Task: estimate the r²SCAN+rVV10 result for the etch step (*Si)GeF3 + HCl(g) → *SiH + GeClF3(g) (HCl breaking the last Ge-Si back bond) on Si(111) with a single hydrogen atom chemisorbed on each first-layer silicon atom (1.15 nm² cell).
Answer: length of the new Si-H bond in the product 1.50 Å